DFT results

When zinc in an interstitial position in ordered InAs0.25P0.75 (P-43m) (atomically ordered alloy) is calculated with DD-RSH-CAM, the shortest Zn–P bond length, q = +2 is 2.50 Å.